Within rev-vdW-DF2, loss of one H atom from adsorbed RuO3(OH) to the surface, forming RuO4* and H*, on Al-terminated RuAl(100) is found to have an O-H bond length in the transition state (breaking bond) of 1.40 angstrom, a ν‡ (magnitude of the imaginary frequency, fixed slab) of 1310 cm^-1, a transition-state net Bader charge of the adsorbate of -5.32 e and a zero-point energy contribution to the forward activation barrier of -0.18 eV.

Ru incorporated on the Nb sublattice in zeta-niobia was studied in DD-RSH-CAM (remark: less sure for a partly filled d or f shell), where its acceptor level (−/0) above Ev equals 2.78 eV, its acceptor level (−/0) below Ec equals 2.19 eV, its double acceptor level (2−/−) above Ev equals 3.36 eV, its double acceptor level (2−/−) below Ec equals 1.60 eV, its triple acceptor level (3−/2−) above Ev equals 4.21 eV and its triple acceptor level (3−/2−) below Ec equals 0.76 eV.

Within LAK on r2SCAN geometries, a Zn atom (neighbours O at 1.94, 1.95 and 2.01 Å; nearest metal Ga at 2.90 Å; 1.91 Å from the defect) at an O vacancy (charge +1; the missing O was bonded to 2 Ga and 2 Zn; nearest metals Ga at 1.6 Å, Zn at 1.9 Å, Zn at 2.4 Å, Ga at 2.4 Å and Zn at 3.5 Å) in amorphous InGaZnO4 (remark: not checked against measurements; a learned potential made the glass; the isotropic part lacks core polarization; this form is never the stable one in HSE06) is found to have an A_iso(⁶⁷Zn) of 196 MHz, a smallest-magnitude ⁶⁷Zn A-tensor principal component of 184 MHz, a principal ⁶⁷Zn hyperfine coupling constant of intermediate magnitude of 188 MHz and a ⁶⁷Zn HFC tensor principal value of greatest magnitude of 215 MHz.

The reaction [C5H14NSi]* + Ti(NMe2)4 → NMe2* + [C5H14NSi]Ti(NMe2)3* (Ti(NMe2)4 = tetrakis(dimethylamido)titanium) at a full inhibitor layer of (dimethylamino)trimethylsilane (bound by SiMe3(NMe2) → SiC5H14N* + ½ H2; 1.9 per nm²) on bare Ru(0001) (1.57 nm² cell, gas at 10 Pa) was studied in transition-state theory on r2SCAN+rVV10 (remark: not checked against measurements; from a constrained structure, not a true saddle; with estimated vibrations), where its log10 of the attempt frequency for reaction from the adsorbed state in s⁻¹ at 250 °C equals 8.1 and its log10[k(250 °C)/s⁻¹] for the adsorbed precursor state reacting equals -13.6.

Within ωB97M-V//ωB97X-D3(BJ), the gas-phase dissociation Se(OH)(OiPr)⁺ → Se(OH)⁺ + OiPr (remark: not checked against measurements; the ion is at best metastable) is found to have an energy change on dissociation at 0 K of 3.38 eV.

Within PBE0-D3(BJ)//ωB97X-D3(BJ), the pre-reaction complex for the gas-phase reaction MoO2Br2 + SiH3OH → MoO(OSiH3)(OH)Br2 (singlet; second reactant: a molecular model of a lone silanol, in its smallest model; surface modeled: silica) (remark: not checked against measurements) is found to have a relative enthalpy at 298 K (vs. separated reactants) of -29.2 kJ/mol.

Within PBE0-D3(BJ)/SMD//B3LYP-D4 with no outer waters, the aqueous equilibrium [NbO(O2)2(H2O)2]⁻ + H2O2 ⇌ [Nb(O2)3(H2O)]⁻ + 2 H2O (ligand, in any protonation state: peroxide) (remark: not checked against measurements, and ωB97M-V/SMD's mean absolute error on binding constants is 8.1 log units) is found to have a log K at 25 °C of 5.3.

Within r2SCAN, atomic Hf adsorbed on the Si-terminated surface of (021)-oriented C49 HfSi2 (bulk-terminated surface) (remark: this method missed its lab check on pure metals' adatoms; a lower path may exist; uses lower magnetic states in which it wasn't relaxed; another, rearranged cut of this plane is lower; this ideal face wouldn't be stable in equilibrium) is found to have a migration energy Em for motion along [100] of 1.46 eV, an E_f + Em, diffusion ∥ [100], stoichiometric, 300 °C of 3.52 eV, a migration barrier across [100] of 2.04 eV and a diffusion activation energy Q = E_f + Em across [100], stoichiometric crystal at 300 °C of 4.10 eV.

gaseous GaHF2 (name: difluorohydridogallium) was studied in r2SCAN-D4//ωB97X-D3(BJ) (remark: not checked against measurements), where its adiabatic IE with rearrangement upon ionization equals 10.10 eV, its adiabatic electron affinity (EA_a) equals 1.10 eV and its anion vertical detachment energy equals 2.23 eV.

Within RPBE, Al (Fm-3m) (under a constant hydrostatic tension of 2 GPa, in tension along [111], other stresses relaxed, stress and strain counted from the hydrostatic state) (remark: not checked against measurements; in r2SCAN an instability sets in before the peak) is found to have an ideal strength in tension (first peak of the true stress vs. strain curve) of 8.30 GPa and an ε_eng at peak tensile stress of 27.5 %.

Within r2SCAN-D4//PBE0-D3(BJ), the gas-phase reaction TiCl4 → TiCl3 + Cl is found to have an enthalpy of reaction at 298 K of 404.5 kJ/mol.

the gas-phase dipolar dissociation e⁻ + RuCl2(CO)2 → RuCl2(CO)⁻ + CO⁺ + e⁻ was studied in ωB97M-V//ωB97X-D3(BJ) (remark: not checked against measurements), where its 0 K thermochemical limit for the reaction equals 12.46 eV.

the gas-phase ion-pair formation e⁻ + ZrF(OH)2 → Zr(OH)2⁺ + F⁻ + e⁻ was studied in ωB97M-V//ωB97X-D3(BJ) (remark: not checked against measurements), where its 0 K thermochemical limit for the reaction equals 9.72 eV.

One CH4 molecule in a-SiO2 with a low mass density (static structure, most stable location in one simulation box, center-to-nearest-atom distance in undisturbed glass: 3.45 Å, shortest contact: H···O 2.72 Å) was studied in r2SCAN+rVV10 (remark: the glass is a bond-switching model), where its q_Bader(molecule) equals 0.01 e, its largest bond distance within the molecule equals 1.093 angstrom, its max. atomic displ. (host atoms) equals 0.01 angstrom and its distortion energy of the glass matrix equals 0.00 eV.

Within r2SCAN, O interstitial in a stack of monoclinic HfO2(010) between two TiN(001) electrodes (2.1 Å from the outermost electrode layer at interface 1, areal density 9.4×10¹³ cm⁻²) (remark: one site in one model; the defect moves or rebonds away from this site; includes another atom's leaving its site) is found to have an electrons donated by the defect to the electrode (Bader) of -0.88, a distance from the O atom to its nearest bonded neighbour, Hf of 2.01 angstrom and a Bader charge of the O atom of -1.33 e.

An interstitial N atom in zirconium trialuminide (No. 221) was studied in PBEsol + defect scattering theory (remark: not checked against measurements), where its Δρ0/c in the dilute limit equals 9.52 μΩ cm per at.%.